Computed values

fluorinated wurtzite ZnO(0001), with 5.6 bridging F per nm², surface F atom (bonded to H and Zn; 0.7 Å above the adsorbate-free surface's top heavy atom; one of 2 alike) beside reacted acetic acid (split into C2H3O2 (on Zn) and H (on F)), at a coverage of 0.92/nm² by r2SCAN+rVV10 (remark: the slab has an unscreened polarization field; other products may be lower) -> bond length F-H 1.15 Å, bond length F-Zn 1.96 Å